VGa2Al8 (P-1, No. 2), (0 0 1)-oriented surface, 13.9 Å thick; r2SCAN meta-GGA; theoretical bandgap 0.0 eV
NbMo6 (R-3m), (0001) surface, 12.7 Å film; DFT-LDA; theoretical bandgap 0.0 eV
CoPd (R-3m, No. 166); HSE12s; theoretical bandgap 0.0 eV [measured: Pd0.5Co0.5 (alloy): band gap = 0 eV (metallic, no gap)]
La2Pd2Sn, thin (100)-oriented layer, slab thickness of about 12 Å, indexed in the ordered cell, La atoms nearest the surface replaced with Y; DFT (PBEsol); theoretical bandgap 0.0 eV
Sc4C2SSe (P-6m2, No. 187), (11-20)-oriented surface, 5.2 Å thick; HSE06 hybrid DFT; theoretical bandgap 1.2 eV
Y4AgAl3, thin (110)-oriented layer, approximately 10 Å thick; HISS; theoretical bandgap 0.0 eV
Ta4GeSi, thin (101)-oriented layer, t ≈ 8 Å, outermost Ge atoms replaced with Pd; HSE06 hybrid DFT; theoretical bandgap 0.0 eV
RuGeSi (P4/nmm, No. 129), (0 0 1)-oriented surface, 10.7 Å thick; HISS+SOC; theoretical bandgap 0.0 eV
SrLa2P (R3m), (11-20) surface, 8.1 Å film; HISS; theoretical bandgap 0.0 eV
Ni4TeSSe6 (Cm, No. 8); rev-vdW-DF2; theoretical bandgap 0.0 eV
TaMoS2Se2 (P2/m), sheet, 2 layers; HSE06+D3(BJ); theoretical bandgap 0.0 eV
MoRh3Al2 (P4/mmm, No. 123), (1 1 0)-oriented surface, 8.1 Å thick; r2SCAN+rVV10; theoretical bandgap 0.0 eV
Au6Zn8Ga (R-3), (10-11) surface, 11.9 Å film; r2SCAN meta-GGA; theoretical bandgap 0.0 eV
Ni5Ga6 (Immm), (001) surface, 11.9 Å film; HSE06 hybrid DFT; theoretical bandgap 0.0 eV
W3Mo2S7Se3 (Cm, No. 8); HSE06+D3(BJ); theoretical bandgap 1.4 eV
Sc5Si2Te2 (Cmce, No. 64), (1 1 0)-oriented surface, 12.9 Å thick; r2SCAN meta-GGA; theoretical bandgap 0.0 eV
Fe6Co2N (I4/mmm, No. 139), (1 0 1)-oriented surface, 8.2 Å thick; HSE06 hybrid DFT; theoretical bandgap 0.0 eV
Tl2MnGeCl6 (R-3, No. 148); DFT (PBEsol) (remark: not the ground state); theoretical bandgap 1.1 eV
TlCdCrCl6 (P312, No. 149); HSE12; theoretical bandgap 4.0 eV
Ni2AgIn (P-3m1), (10-10) surface, 14.6 Å film; HSE06 hybrid DFT; theoretical bandgap 0.0 eV
MgPtSn (P-62m); HSE06 hybrid DFT; theoretical bandgap 0.0 eV
La5P4S (I4/mmm, No. 139), (1 0 0)-oriented surface, 8.4 Å thick; r2SCAN+SOC; theoretical bandgap 0.0 eV
Y5Ir4Ni (P4/mmm, No. 123); HISS; theoretical bandgap 0.0 eV
BaMgLaBiO5 (Imm2, No. 44); CAM-B3LYP; theoretical bandgap 6.6 eV
AuAsO3 (C2/m, No. 12); HSE06 hybrid DFT; theoretical bandgap 0.3 eV
Sn2Mo2S5Se3 (Cm, No. 8), 2D form, layer number N = 1; rVV10; theoretical bandgap 0.4 eV
BaSr4Nb4O15 (P3m1, No. 156); DFT (PBEsol); theoretical bandgap 2.7 eV
BeMg3S4 (I-42m, No. 121); M05; theoretical bandgap 5.8 eV
RbAuS2 (Cmcm, No. 63); HSE06 hybrid DFT; theoretical bandgap 2.1 eV
YGe2NbO6 (Amm2, No. 38), (0 1 0)-oriented surface, 6.2 Å thick; DFT (PBEsol); theoretical bandgap 2.9 eV
full-Heusler ZrNi2Ga, (1 1 0)-oriented surface, 8.5 Å thick; HSE06 hybrid DFT; theoretical bandgap 0.0 eV [measured: bulk ZrNi2Ga (L2_1 Heusler, Fm-3m): band gap = 0 eV (a metal, no gap)]
Sb7As (Fmm2, No. 42); HSE06+D3(BJ); theoretical bandgap 0.0 eV